Computed values

r2SCAN+rVV10 with HSE06 band edges gives Cmcm HfGe2(001) on Amm2 SrNb6O16(010) (remark: this method failed a lab check: a barrier's change between two metals on one substrate) an electron injection barrier of 0.0405 eV and a hole injection barrier of 3.10 eV.